Calculated properties

TbLa2Mn3Ge7 (Amm2) by DFT-PBE => formation energy per atom -0.44 eV atom⁻¹
InTaCl8 (P2) by r2SCAN+rVV10 (remark: doubtful: it includes the strain energy of another functional's geometry) => formation energy per atom -1.49 eV atom⁻¹
NbCuBr2F (P2/m) by DFT-PBEsol => formation energy per atom -0.75 eV atom⁻¹
rock-salt lanthanum monophosphide by DFT-PBE => formation energy per atom -1.59 eV atom⁻¹; vs expt.: formation enthalpy = -72.2 kcal/mol (NaCl type)
Ni3Cu4 (C2/m) by DFT-PBE (remark: doubtful: it includes the strain energy of another functional's geometry) => formation energy per atom 0.05 eV atom⁻¹
Fe9AuSn2 (Cmmm) by MACE-MPA-0 (machine-learned potential) => formation energy per atom 0.12 eV atom⁻¹
ordered CsNiCl1.5I1.5 (Cm), magnetic ordering: ferromagnetic by DFT-PBE => formation energy per atom -1.00 eV atom⁻¹
HfSn2O6 (I4/mmm) by MACE-MPA-0+D3(BJ) (machine-learned potential) => formation energy per atom -2.40 eV atom⁻¹
In2AlN2As (P3m1) by DFT-PBE => formation energy per atom -0.07 eV atom⁻¹
TaWTiN3 (P-62m) by DFT-PBEsol => formation energy per atom -1.24 eV atom⁻¹
Ti2InC (P63/mmc) by DFT-PBE => formation energy per atom -0.72 eV atom⁻¹
PbZnSeTe (R3m) by revPBE (remark: doubtful: it relaxed to a cell whose proportions differ from the given one's by over 8%) => formation energy per atom -0.36 eV atom⁻¹